First-principles data

At the LAK on r²SCAN geometries level, an O atom (bonded to 1 In and 2 Ga; 4.00 Å from the defect) at interstitial H (charge +1; as a hydroxyl; nearest metals Zn at 2.5 Å, Zn at 2.5 Å, In at 2.6 Å, Zn at 2.7 Å and Ga at 3.1 Å) in amorphous InGaZnO₄ (remark: such values missed their lab check; a learned potential made the glass; includes a lasting rearrangement of the glass) shows a quadrupole coupling C_Q of ¹⁷O of 4.68 MHz.